Q: What does DFT (r2SCAN) give for trigonal Ti3TaIn2(10-10) (space group P-3m1) (12.1-Å-thick slab)?
A: The average nearest-neighbor distance is 2.787 Å, the geometric slab thickness excluding atomic radii is 10.78 Å and the minimum atomic pair distance r_min is 2.721 Å.